DFT results

ordered Cd0.5Zn0.5GeP2 [I-4] was studied in HSE06 with spin-orbit coupling where it matters, at 300 K, where its hole density-of-states effective mass (HSE06) equals 0.63 m_e.